S4SnW, ultrathin sheet by BLYP -> electron work function 5.71 eV
Ga2InLaPt (100) surface (P4/nmm), slab thickness = 6.6 Å by PBEsol -> electron work function 4.04 eV
ordered Hf0.5Ti0.5Te2 (110) surface (Imma), slab thickness = 11.0 Å by PBEsol -> electron work function 5.02 eV
AuInLaZn2 (100) surface (I-4m2), slab thickness = 8.7 Å by PBEsol -> electron work function 3.80 eV
half-Heusler BiPdYb (110) surface, slab thickness = 11.7 Å by HSE03 -> electron work function 3.83 eV
Hf3RhPd2Al3, (10-10) film, about 12 Å thick (on the ordered crystal's own axes) by HSE06 -> electron work function 3.97 eV
Br6Fr2Nb (110) surface (Fm-3m), slab thickness = 15.2 Å by PBEsol -> electron work function 4.25 eV
IrNiSn4 (101) surface (P4/mmm), slab thickness = 3.6 Å by HSE06 -> electron work function 4.09 eV
NbRuTa2 (110) surface (Fm-3m), slab thickness = 11.3 Å by r2SCAN+SOC -> electron work function 4.51 eV
Nb4Ti4Zn (100) surface (I4/mmm), slab thickness = 9.4 Å by r2SCAN -> electron work function 3.55 eV
FeHf2In (110) surface (P4/mmm), slab thickness = 6.4 Å by HISS -> electron work function 4.31 eV
CrMnV2 (110) surface (Fm-3m), slab thickness = 6.1 Å by LDA -> electron work function 5.08 eV
Pd3Rh2, (0001)-cut slab, ≈11-Å-thick layer, film plane {111} in the underlying cubic frame, outermost Rh exchanged for Co by PBEsol+SOC -> electron work function 4.89 eV
cubic AuBiCa (110) surface, slab thickness = 9.7 Å by r2SCAN -> electron work function 3.38 eV
Cu3NiPt2 (100) surface (C2/m), slab thickness = 7.8 Å by HSE12s -> electron work function 4.56 eV
AlIn2Sb3 (010) surface (Cm), slab thickness = 5.8 Å by HSE12s+SOC -> electron work function 4.35 eV